Calculations on orthorhombic SnTi3O8 (space group Cmmm) with r²SCAN yield a hole self-trapping energy of 0.202 eV and a depth of the self-trapped hole's level of 1.05 eV.